First-principles data

PtPdLaGe2 [C2, no. 5]
functional: PBEsol
E_f: -0.9 eV atom⁻¹

Ba2UP2O10 [C2/m]
functional: r2SCAN
E_f: -3.1 eV atom⁻¹